β-In₂S₃, Mg-on-In substitution (Mg(In)), Wyckoff 8e, x = 0, y = 0.25, z = 0.2; r2SCAN with HSE06 band edges; number of singly occupied orbitals in the +2 charge state 1; number of singly occupied orbitals in the +1 charge state 0.00; number of singly occupied orbitals in the 0 charge state 1; number of singly occupied orbitals in the -1 charge state 0.00